Simulation summary

a free-standing (-111) film of 6 cation layers cut from monoclinic (P21/c) ZrO2, with 2 H2O taken up on each face, doped with 2 N for O and 1 O vacancy per 44 Å² cell, dopants in the outermost cation layer / one-shot HSE06 on r²SCAN+rVV10 orbitals and geometries (remark: not checked against measurements; sensitive to the arrangement of H; the k-mesh can miss a band edge) / ionization energy (IE) on the side nearer the dopant atoms: 6.39 eV / ionization energy at the surface far from the dopants: 7.23 eV / E_vac − E_CBM at the surface near the dopants: 1.15 eV / surface electron affinity on the side of the slab furthest from the dopant atoms: 1.98 eV / theoretical band gap (counting any surface states): 5.2 eV
6-cation-layer CeO2(111) slab (fluorite, Fm-3m) in vacuum, 1×2 cell, bare / one-shot HSE06 on r²SCAN+rVV10 orbitals and geometries (remark: not checked against measurements; the k-mesh can miss a band edge) / average ionization potential of the two surfaces: 7.17 eV
wurtzite AlN (0001) slab model (space group P63mc, 7 cation layers, no substrate), 2×2 cell, with 3 × (OH⁻ added on the positive face and H⁺ added on the negative face), doped with 1 Sc for Al per 33 Å² cell, dopants in the outermost cation layer at the polarization's positive face / r²SCAN+rVV10 (remark: not checked against measurements; includes a lasting rearrangement of the host; sensitive to the arrangement of H; the k-mesh can miss a band edge) / ionisation energy of the positively polarised face: 5.28 eV / ionisation energy I of the surface with negative bound charge: 3.36 eV / χ (P⁺ surface): 2.71 eV / electron affinity E_vac − E_C on the side with negative bound polarization charge: 0.79 eV / theoretical band gap (counting any surface states): 2.6 eV
wurtzite AlN (10-10) slab model (space group P63mc, 6 cation layers, no substrate), 3×2 cell, bare, doped with 1 In for Al per 92 Å² cell, dopants in the middle layers / r²SCAN+rVV10 (remark: not checked against measurements; the k-mesh can miss a band edge) / ionization energy (IE) on the side with the higher vacuum energy: 5.85 eV / ionisation energy on the lower-vacuum-level side: 5.81 eV / electron affinity (EA) at the higher-vacuum-level face: 2.67 eV / electron affinity of the surface with the lower vacuum level: 2.63 eV / theoretical band gap (counting any surface states): 3.2 eV
free-standing (-111) slab of monoclinic (P21/c) ZrO2 with 6 cation layers, bare, doped with 1 Ba for Zr and 1 O vacancy per 44 Å² cell, dopants in the middle layers / one-shot HSE06 on r²SCAN+rVV10 orbitals and geometries (remark: not checked against measurements; the k-mesh can miss a band edge) / ionization energy (IE) on the side with the higher vacuum energy: 7.62 eV / ionisation energy on the lower-vacuum-level side: 7.37 eV / electron affinity (EA) at the higher-vacuum-level face: 2.74 eV / electron affinity of the surface with the lower vacuum level: 2.49 eV / theoretical band gap (counting any surface states): 4.9 eV
free-standing (001) slab of monoclinic (P21/c) HfO2 with 6 cation layers, 2×1 cell, bare, doped with 1 Mg for Hf and 1 O vacancy per 53 Å² cell, dopants in the outermost cation layer / one-shot HSE06 on r²SCAN+rVV10 orbitals and geometries (remark: not checked against measurements; the k-mesh can miss a band edge) / ionization energy (IE) on the side nearer the dopant atoms: 7.62 eV / ionization energy at the surface far from the dopants: 8.17 eV / E_vac − E_CBM at the surface near the dopants: 2.24 eV / surface electron affinity on the side of the slab furthest from the dopant atoms: 2.78 eV / theoretical band gap (counting any surface states): 5.4 eV
a free-standing (111) film of 6 cation layers cut from monoclinic (P21/c) Hf0.5Zr0.5O2, Hf and Zr in alternate planes, bare, doped with 1 La for Hf and 1 interstitial H per 49 Å² cell, dopants in the outermost cation layer / one-shot HSE06 on r²SCAN+rVV10 orbitals and geometries (remark: not checked against measurements; the k-mesh can miss a band edge) / ionization energy (IE) on the side nearer the dopant atoms: 6.93 eV / ionization energy at the surface far from the dopants: 7.93 eV / E_vac − E_CBM at the surface near the dopants: 1.43 eV / surface electron affinity on the side of the slab furthest from the dopant atoms: 2.42 eV / theoretical band gap (counting any surface states): 5.5 eV
free-standing α-Ga2O3 in the corundum structure (R-3c, (10-10) slab, thickness = 10 cation layers), indexed on a 5.0 × 5.0 × 13.4 Å cell, bare / r²SCAN+rVV10 (remark: the same calculation in HSE06 missed its lab check; the k-mesh can miss a band edge) / E_vac − E_VBM(bulk) averaged over both surfaces: 7.80 eV
free-standing (111) slab of monoclinic (P21/c) ZrO2 with 6 cation layers, bare, doped with 1 Al for Zr and 1 interstitial H per 49 Å² cell, dopants in the second cation layer / r²SCAN+rVV10 (remark: not checked against measurements; the k-mesh can miss a band edge) / ionization energy (IE) on the side nearer the dopant atoms: 7.13 eV / ionization energy at the surface far from the dopants: 6.90 eV / E_vac − E_CBM at the surface near the dopants: 3.10 eV / surface electron affinity on the side of the slab furthest from the dopant atoms: 2.86 eV / theoretical band gap (counting any surface states): 4.0 eV
free-standing (-111) slab of monoclinic (P21/c) ZrO2 with 6 cation layers, bare, doped with 1 Nb for Zr and 1 N for O per 44 Å² cell, dopants in the outermost cation layer / r²SCAN+rVV10 (remark: not checked against measurements; the k-mesh can miss a band edge) / ionization energy (IE) on the side nearer the dopant atoms: 6.70 eV / ionization energy at the surface far from the dopants: 6.84 eV / E_vac − E_CBM at the surface near the dopants: 3.12 eV / surface electron affinity on the side of the slab furthest from the dopant atoms: 3.27 eV / theoretical band gap (counting any surface states): 3.6 eV
unsupported 6-cation-layer slab model of the rutile (P42/mnm) GeO2 (110) surface, 2×1 cell, bare, doped with 2 Al for Ge and 1 O vacancy per 36 Å² cell, dopants in the outermost cation layer / one-shot HSE06 on r²SCAN+rVV10 orbitals and geometries (remark: not checked against measurements; the k-mesh can miss a band edge) / ionization energy (IE) on the side nearer the dopant atoms: 7.63 eV / ionization energy at the surface far from the dopants: 8.36 eV / E_vac − E_CBM at the surface near the dopants: 4.95 eV / surface electron affinity on the side of the slab furthest from the dopant atoms: 5.68 eV / theoretical band gap (counting any surface states): 2.7 eV
a free-standing (011) film of 8 cation layers cut from polar orthorhombic (Pca21) Hf0.5Zr0.5O2, polar axis c, Hf and Zr in alternate planes, with 1 × (O replaced by NH) on each face per 37 Å² cell / HSE06 on r²SCAN+rVV10 geometries (remark: this method missed its lab check; it may have no barrier to the lower form; sensitive to the arrangement of H; only metastable; the k-mesh can miss a band edge) / IE from the bulk valence band edge (P⁺ face): 6.22 eV / IE from the bulk valence band edge (P⁻ face): 7.43 eV
isolated TiO2(100) slab of 6 cation planes built from the α-PbO2-like Pbcn phase, indexed on a 4.5 × 5.5 × 4.9 Å cell, with 3 H2O taken up on each face per 27 Å² cell / r²SCAN+rVV10 (remark: not checked against measurements; some molecules are loosely bound and turn easily; sensitive to the arrangement of H; the k-mesh can miss a band edge) / average ionization potential of the two surfaces: 7.36 eV / electron affinity referenced to the mean vacuum level of the two surfaces: 4.17 eV / theoretical band gap (counting any surface states): 3.2 eV
free-standing (111) slab of monoclinic (P21/c) Hf0.5Zr0.5O2 with 6 cation layers, Hf and Zr in alternate planes, bare, doped with 1 Sr for Hf and 1 O vacancy per 49 Å² cell, dopants in the middle layers / r²SCAN+rVV10 (remark: not checked against measurements; the k-mesh can miss a band edge) / ionization energy (IE) on the side with the higher vacuum energy: 7.16 eV / ionisation energy on the lower-vacuum-level side: 6.80 eV / electron affinity (EA) at the higher-vacuum-level face: 3.24 eV / electron affinity of the surface with the lower vacuum level: 2.87 eV / theoretical band gap (counting any surface states): 3.9 eV
unsupported 6-cation-layer slab model of the rutile (P42/mnm) GeO2 (110) surface, 2×1 cell, bare, doped with 1 Hf for Ge per 36 Å² cell, dopants in the second cation layer / r²SCAN+rVV10 (remark: not checked against measurements; the k-mesh can miss a band edge) / ionization energy (IE) on the side nearer the dopant atoms: 8.14 eV / ionization energy at the surface far from the dopants: 8.21 eV / E_vac − E_CBM at the surface near the dopants: 5.97 eV / surface electron affinity on the side of the slab furthest from the dopant atoms: 6.04 eV / theoretical band gap (counting any surface states): 2.2 eV
a free-standing (100) film of 6 cation layers cut from polar orthorhombic (Pca21) Hf0.5Zr0.5O2, polar axis c, Hf and Zr in alternate planes, 1×2 cell, bare, doped with 1 Y for Hf and 1 interstitial H per 51 Å² cell, dopants in the outermost cation layer at the face with the lower vacuum level before doping / r²SCAN+rVV10 (remark: not checked against measurements; the doped film is only metastable; the k-mesh can miss a band edge) / IE on the side of the slab with the higher vacuum level before doping: 7.59 eV / ionisation energy at the face with the lower vacuum level before doping: 6.15 eV / E_A at the face with the higher vacuum level prior to doping: 3.54 eV / χ, face with the lower vacuum level pre-doping: 2.10 eV / theoretical band gap (counting any surface states): 4.0 eV